NiCuAg2 [C2/m]
functional: LDA
remark: doubtful: it includes the strain energy of another functional's geometry
energy of mixing from NiCu3 and NiAg3 in the R-3m structure: 93.55 meV/atom